{"formula": "lead molybdenum sulfide (PbMo6S8)", "sg": "R-3, rhombohedral", "xc": "r2SCAN", "resistivity times mean free path along worst axis [×10⁻¹⁶ Ω m²]": 102}
{"formula": "Co3Lu", "sg": "R-3m, rhombohedral", "xc": "r2SCAN", "resistivity times mean free path along worst axis [×10⁻¹⁶ Ω m²]": 17.6, "spin polarisation of current [%]": 54}
{"formula": "Al2Y3", "sg": "P4_2/mnm, tetragonal", "xc": "r2SCAN", "resistivity times mean free path along worst axis [×10⁻¹⁶ Ω m²]": 67.5}
{"formula": "CrMnRuSi", "sg": "I-4m2, tetragonal", "xc": "r2SCAN", "resistivity times mean free path along worst axis [×10⁻¹⁶ Ω m²]": 19.4, "spin polarisation of current [%]": -13}
{"formula": "BaLa2Pt", "sg": "R3m, rhombohedral", "xc": "r2SCAN", "resistivity times mean free path along worst axis [×10⁻¹⁶ Ω m²]": 53.4, "spin polarisation of current [%]": 13}
{"formula": "C4TaZr4", "sg": "I4/m, tetragonal", "xc": "r2SCAN", "resistivity times mean free path along worst axis [×10⁻¹⁶ Ω m²]": 19.1}
{"formula": "InSi2Y5", "sg": "I4/mcm, tetragonal", "xc": "r2SCAN", "resistivity times mean free path along worst axis [×10⁻¹⁶ Ω m²]": 87.0}
{"formula": "BaSr2Zn", "sg": "P4mm, tetragonal", "xc": "r2SCAN", "resistivity times mean free path along worst axis [×10⁻¹⁶ Ω m²]": 43.4, "spin polarisation of current [%]": -3}
{"formula": "CrNi3Rh2", "sg": "C2/m, monoclinic", "xc": "r2SCAN", "resistivity times mean free path along worst axis [×10⁻¹⁶ Ω m²]": 20.6, "spin polarisation of current [%]": 14}
{"formula": "AgBa5In2", "sg": "I4/mcm, tetragonal", "xc": "r2SCAN", "resistivity times mean free path along worst axis [×10⁻¹⁶ Ω m²]": 54.9}
{"formula": "Ba3AgAl", "sg": "P21/m", "xc": "r2SCAN", "resistivity times mean free path along worst axis [×10⁻¹⁶ Ω m²]": 88.8}